baddeleyite-type hafnia, boron interstitial, μ_tot(q = +2) = 1 μB, μ_tot(q = +1) = 0 μB, q = +2 in a metastable atomic configuration; DD-r2SCAN (remark: one charge is never the lowest (negative U); such values missed their lab check); spectral width of the emission at T = 0 K (e⁻ capture, initial q = +2): 0.58 eV
the gas-phase dissociative electron attachment e⁻ + SiH3Me → SiH2Me + H⁻; B2GP-PLYP-D3(BJ)//ωB97X-D3(BJ) (remark: not checked against measurements); 0 K thermochemical threshold energy: 3.34 eV
bare W(110), Mo(CO)6 adsorbed on a full inhibitor layer of trichloro(propyl)silane (bound by Si(nPr)Cl3 → SiC3H7* + 3 Cl*; 1.3 per nm²), less one molecule per cell,, 1.48 nm² cell; transition-state theory on optB88-vdW//r2SCAN+rVV10 (remark: not checked against measurements; the adsorbed molecule has taken so much charge that it has all but reacted; with estimated vibrations); k_B T² d ln k_des/dT for molecular desorption at 250 °C: 4.61 eV; lg(k_des/s⁻¹), molecular desorption, T = 150 °C: -35.4; lg(k_des/s⁻¹), molecular desorption, T = 250 °C: -24.9; lg(k_des/s⁻¹), molecular desorption, T = 350 °C: -17.8
WSi2 (tungsten disilicide), ledge along [001] on the (110)-oriented surface, C11b structure, unreconstructed, one layer high, from the vicinal (310) surface with terraces 4.5 Å wide, for the W atom with 8 neighbours within 3.13 Å; DFT-PBEsol; displacement u_⊥ from the bulk lattice site (normal to the vicinal plane, positive outwards): -0.11 Å; mean signed deviation of bond lengths from their bulk values: -1.5 %; occupied d-band center relative to the Fermi level: -2.48 eV
an extra Ga atom in amorphous sp²-bonded BN, Fermi level at mid-gap; r2SCAN+rVV10 on r2SCAN geometries (remark: not checked against measurements; the glass is a bond-switching model); stable charge state q: 1 e
a C dangling bond (backed by three Si) near the interface of nitrided SiO2 on 4H-SiC(11-20), 0.7 Å into the 4H-SiC from interface 2, total charge 0, reaction: C• + H2 → C-H + H; HISS (remark: one path at one site in one model; the same calculation in HSE06 missed its lab check); E_a,fwd: 0.65 eV; barrier height for the reverse reaction: 0.60 eV; energy difference between final and initial states, E_f − E_i: 0.05 eV
Si(100)-(2×1), with one OH and one H on each dimer, and every OH on the same side of the row, surface Si atom (bonded to O and 2 Si, and to F of the adsorbate; 1.3 Å below the adsorbate-free surface's top heavy atom) beside reacted NF3 (split into N (on Si) and 3 × F (on Si)), coverage 0.85 per nm²; r2SCAN on r2SCAN+rVV10 geometries (remark: other products may be lower); Bader atomic charge q(Si) in the electronic ground state: 1.13 e; Bader atomic charge q(Si) in the core-hole final state, hole charge counted: 0.75 e
the gas-phase ligand exchange Ni(CH2CHCH2)Cp + BH3 → NiHCp + BH2CH2CHCH2; collision-limit rate theory on PW6B95-D3(BJ)//ωB97X-D3(BJ) (remark: not checked against measurements; no saddle was found, and the real rate may be far lower; needs a change of spin, so may be far slower); decadic logarithm of an upper limit on the high-pressure rate constant k_∞ (cm³ molecule⁻¹ s⁻¹) on the triplet potential energy surface at 100 °C: -16.4; decadic logarithm of an upper limit on the high-pressure rate constant k_∞ (cm³ molecule⁻¹ s⁻¹) on the triplet potential energy surface at 200 °C: -14.2; decadic logarithm of an upper limit on the high-pressure rate constant k_∞ (cm³ molecule⁻¹ s⁻¹) on the triplet potential energy surface at 300 °C: -12.7; decadic logarithm of an upper limit on the high-pressure rate constant k_∞ (cm³ molecule⁻¹ s⁻¹) on the triplet potential energy surface at 400 °C: -11.7
cubic Co (cobalt) (space group Fm-3m), pair of substitutional manganese atoms on the Co sublattice, 108-site supercell, 4.98 Å apart, on lattice sites 4.97 Å apart, sharing 1 host neighbour, parallel moments; PBEsol on rescaled r2SCAN geometries (remark: the same calculation in r2SCAN missed its lab check on indium's pairs in Cu and Ag); binding energy (positive for attraction): -0.001 eV
single gas-phase pair of neutral Ba and Pt atoms, lowest-energy state found, ratio of the interatomic potential to the unscreened nuclear repulsion; scalar-relativistic r2SCAN (remark: not checked against measurements; lacks spin-orbit coupling, which matters here); screening function Φ(R = 1.2 Å): 0.00250; screening function Φ(R = 1.3 Å): 0.00168; screening function Φ(R = 1.4 Å): 0.00111; screening function Φ(R = 1.5 Å): 0.000713; screening function Φ(R = 1.6 Å): 0.000428; screening function Φ(R = 1.8 Å): 8.36e-05
non-crystalline Ta2O5 with 4.7 surface OH groups per square nanometer, reaction O-H* + HfCl4 → O-HfCl3* + HCl at a full inhibitor layer of (dimethylamino)trimethylsilane (bound by SiMe3(NMe2) + H* → SiC3H9* + C2H7N; 3.9 per nm²), less one molecule per cell,, 1.27 nm² surface unit cell, gas-phase pressure of 10 Pa; transition-state theory on ωB97M-V//r2SCAN+rVV10 (remark: not checked against measurements; one patch of a glass that a learned potential made; the slab has a lower form; with estimated vibrations); activation energy for reaction out of the adsorbed state from the Arrhenius equation at 250 °C: 1.03 eV; lg(k/s⁻¹) for the reaction starting from the adsorbed state, 250 °C: 3.2; log10 k_r (reverse reaction, k_r in s⁻¹) at 250 °C: 11.4; log10 γ (γ = reaction probability per collision) at 250 °C: -5.1
gas-phase abstraction Al(N(CH3)2)3 + OH → Al(CH3NCH2)(N(CH3)2)2 + H2O; r2SCAN-D4//ωB97X-D3(BJ); Δ_rH(298 K): -117.8 kJ mol⁻¹
orthorhombic TiSi2 (titanium disilicide) (space group Fddd), indium impurity atoms dissolved, rich limits from the elemental reference phases or the onset of spontaneous vacancy formation, neglecting secondary compound phases; RPBE on r2SCAN geometries (remark: the same calculation in r2SCAN missed its lab check); Q (V_Si mechanism, equilibrium, Ti-rich, from the most stable site): 2.03 eV; equilibrium activation energy for diffusion by the Si vacancy mechanism, relative to its most stable site (Si-rich limit): 2.81 eV
amorphous SiO2 with a methylated surface, used as a model of SiOCH, having 2.8 Si-CH3 and 1.4 OH per square nanometer, reaction [C4H10O3Si]H* + Ru(EtCp)2 → [C4H10O3Si]Ru(EtCp)* + EtCpH (Ru(EtCp)2 = bis(ethylcyclopentadienyl)ruthenium) at a full inhibitor layer of butyltrihydroxysilane (bound by Si(nBu)(OH)3 → SiC4H11O3* + H*; 2.8 per nm²), less one molecule per cell,, A = 1.45 nm² per cell; ωB97M-V//r2SCAN+rVV10 (remark: not checked against measurements; an unconfirmed saddle; one patch of a glass that a learned potential made; the slab may have a lower form); TS energy relative to separated reactants: 1.04 eV; reaction barrier from the adsorbed state: 2.07 eV
amorphous In-Ga-Zn oxide (In:Ga:Zn = 4:2:3), In atom (with a share of the trapped electrons; neighbours O at 2.09, 2.27 and 2.37 Å; nearest metal Zn at 2.74 Å; 2.63 Å from the defect) at interstitial H (charge -1; as a hydroxyl; nearest metals Zn at 2.5 Å, Zn at 2.5 Å, In at 2.6 Å, In at 2.9 Å and In at 3.0 Å); DFT-r2SCAN (remark: such values missed their lab check, which had only other elements; a learned potential made the glass; it may ionize in a larger cell; metals trap two of the electrons, and in HSE06 such forms are almost never as stable as charge +1); nuclear quadrupole interaction constant C_Q(¹¹⁵In): -418 MHz; electric-field-gradient (EFG) asymmetry η: 0.38
surface reaction MoOCl4* + Si* → MoOCl3* + SiCl* on the Si-terminated Mo3Si(110) surface; rev-vdW-DF2; stretched Mo-Cl bond length in the TS geometry (bond breaking): 3.46 Å; Cl···Si distance in the TS geometry (bond making): 2.52 Å; modulus of the imaginary harmonic frequency of the transition structure on a rigid slab: 46 cm⁻¹; total net Bader charge of the adsorbed species in the TS geometry: -1.80 e; zero-point vibrational energy correction to the forward reaction barrier: -0.01 eV
atomic I adsorbed on Al/Ni-terminated NiAl(110) precovered with 3.2 I per nm², 0.94 nm² cell; rev-vdW-DF2; shortest I–Ni bond length between adsorbate and surface: 2.69 Å; shortest I–Al bond length between adsorbate and surface: 2.89 Å
beta-silicon nitride, complex formed by substitutional oxygen on the nitrogen site and a missing nitrogen atom, charge -1, spin 1/2, on the N site with 3 Si at a mean 1.73 Å and the N site with 3 Si at a mean 1.74 Å, about Cs symmetry, nucleus: O with 2 Si at 1.64 to 1.65 Å, part of the defect, 2.77 Å from the atom with the most spin; r2SCAN on HSE06 geometries (remark: in a test radical the isotropic part was over 25% off the all-electron value); a_iso(¹⁷O): -25.4 MHz; b(¹⁷O) in A∥ = a + 2b: -2.24 MHz
cubic Mo (molybdenum) (space group Im-3m), In substituting for Mo at the (112) coherent twin boundary; PBEsol on r2SCAN geometries (remark: not checked against measurements); ΔE_seg (site adjacent to the fault plane, nearest position, negative = segregation favored): -0.176 eV; segregation energy at the lowest-energy site near the fault (negative = bound): -0.183 eV
Al(CH3)I2* → Al(CH3)I* + I* on Al/Sc-terminated Al3Sc(111); rev-vdW-DF2; stretched Al-I bond length in the TS geometry (bond breaking): 3.43 Å; modulus of the imaginary harmonic frequency of the transition structure on a rigid slab: 62 cm⁻¹; total net Bader charge of the adsorbed species in the TS geometry: -1.04 e; zero-point vibrational energy correction to the forward reaction barrier: -0.01 eV
gaseous Rh(PMe3), name: (trimethylphosphine)rhodium; ωB97M-V without VV10//ωB97X-D3(BJ) (remark: not checked against measurements); mean electronic polarisability at zero frequency: 16.7 Å³
a shorted capacitor of wurtzite AlN (0001) between Rh(001) electrodes, 8 cation planes thick, fcc Rh strained to fit the film, abrupt single-domain model; r2SCAN+rVV10 (remark: not checked against measurements); normal component of the zero-field polarization for the geometry of the film's central layers, measured from the centrosymmetric layered hexagonal structure: 135.0 μC/cm²; displacement field D in the middle of the film: 134.8 μC/cm²; out-of-plane strain at the film center relative to bulk with the same in-plane lattice parameters: -0.1 %; bulk value of the average out-of-plane cation–anion polar shift: 0.59 Å
gaseous Sn(NH2)4; PBE0-D3(BJ); Sn-N bond distance, center to ligand: 2.022 Å; IAO partial charge of the central Sn atom: 1.55 e; net Bader charge on the Sn center: 2.17 e
an extra Sn atom in amorphous SiO2, Fermi level at mid-gap; HSE06 on r2SCAN geometries (remark: not checked against measurements; a learned potential made the glass); stable charge state q: 1 e
monoclinic gallium(III) oxide, substitutional zirconium on the gallium site, defect with net charge +1 on a six-coordinate (octahedral) Ga site; DFT-PBEsol; nearest-neighbor Zr–O distance (2 O atoms): 2.02 Å; force constant k of the Zr–O stretch (2 nearest O atoms): 11.4 eV/Å²; distance between Zr and its 3rd closest O neighbor: 2.03 Å; Zr–O stretching force constant for the 3rd nearest O atom: 9.8 eV/Å²; d(Zr–O) for the 4th nearest O atom: 2.13 Å; Zr–O stretching force constant for the 4th nearest O atom: 5.6 eV/Å²
gas-phase reaction ScMe3 + NH3 → ScMe2(NH2) + CH4; r2SCAN-D4//PBE0-D3(BJ) (remark: not checked against measurements; the reactants first form a complex; the barrier from the reactants' complex may be much higher); one-step activation enthalpy at 298 K relative to the separated reactants: -78.7 kJ mol⁻¹
AlCl3 adsorbed on bare rutile TiO2(110), coverage 0.87 per nm², intact; r2SCAN+rVV10; adsorption-induced deformation energy of the surface: 2.28 eV; E(adsorbate in adsorbed geometry) − E(relaxed free adsorbate): 3.13 eV; ΔE_int of the deformed adsorbate and slab: -8.02 eV; adsorption energy contribution from nonlocal vdW correlation: -0.51 eV; change in zero-point energy upon adsorption: 0.04 eV; highest-frequency harmonic mode of the adsorbate: 549 cm⁻¹
Si dangling bond (backed by two N and one O) with added F near the interface of Si2N2O on Si(001), 3.4 Å from interface 2 on the amorphous Si2N2O side; HISS (remark: one site in one model; the site was built around H, so may be tight; a lower structure may be missing; not checked against measurements); binding energy of F relative to a free F atom (positive if bound), charge state 0 before and after binding: 6.04 eV; F binding energy with respect to the isolated atom, Fermi energy at the valence-band edge of Si (positive if binding is favourable): 4.05 eV; binding energy E_b with respect to a free F atom (E_F at Si mid-gap, E_b > 0 if bound): 4.75 eV; dissociation energy to release a free F atom with the Fermi level at the CBM of Si (positive if bound): 5.46 eV
a-InZnO (In:Zn = 5:1), metal atom (of those within 4 Å) whose 1s level changes most at an O vacancy (charge +2); DFT-r2SCAN (remark: such values missed their lab check, which had only other elements; a learned potential made the glass; some sites aren't minima in HSE06; some sites include a lasting rearrangement of the glass); average absolute ¹¹⁵In quadrupole coupling constant C_Q over 7 sites occupied by In: 268 MHz; min abs(C_Q) for ¹¹⁵In over 7 sites where that atom is In: 143 MHz; ¹¹⁵In nuclear quadrupole coupling constant C_Q (absolute value, maximum over 7 indium sites): 498 MHz; ¹¹⁵In NQCC (C_Q) magnitude scatter (1σ, N = 7 In sites): 112 MHz
AlH3(N(CH3)3) adsorbed on Ir(111) precovered with 11.6 F per nm², in-plane cell area 1.03 nm²; r2SCAN+rVV10//rev-vdW-DF2 (remark: the same calculation in rev-vdW-DF2 missed its lab check on clean surfaces; it may split as it lands); adsorbate binding energy (negative = attractive): -7.57 eV
the aqueous conversion of [Al(NO3)(OH)(H2O)4]⁺ (octahedral, singlet, ligand bound by 1 O) to [Al(NO3)(OH)(H2O)3]⁺ (octahedral, singlet, ligand bound by 2 O), balanced by liquid water; ligand, in any protonation state: nitrate; r2SCAN-D4/SMD//B3LYP-D4 with no outer waters (remark: not checked against measurements); change in standard Gibbs free energy at 25 °C: 12.4 kJ mol⁻¹
cubic Li2AuGa (space group F-43m); r2SCAN + spin-orbit coupling (remark: not checked against measurements); square of the Drude plasma energy, (ħω_p)²: 58.9 eV²